{"compound": "tetragonal Re2MoO9 (rhenium molybdenum oxide)", "space_group": "#123", "method": "r2SCAN", "electronic DOS in a window of about ±0.4 eV centered on the Fermi energy [states/eV per atom]": 0.164}